At the PBEsol level, Ba2GaTaO6 in Fm-3m shows an atomic volume of 13.0 A^3/atom.
At the HSE06 level, Cu2HgSiSSe3 in Cm shows an atomic volume of 21.9 A^3/atom.